First-principles data

Formula; Space group; Theory; Bulk resistivity at room temperature [μΩ-cm]
MgLaSn; P4/nmm; r2SCAN meta-GGA; 89.6